Computed values

Formula; Symmetry; Functional; Remark; ΔE_mix vs. Pmm2 Zn8S3O2SeTe2 and Pmm2 Mg8S3O2SeTe2 [meV/atom]
Zn4Mg4S3O2SeTe2; Pmm2, no. 25; MS0; doubtful: it includes the strain energy of another functional's geometry; 7.699
Zn5Mg3S3O2SeTe2; Pmm2, no. 25; r2SCAN; doubtful: the cell and its end members may not have kept one structure; -23.58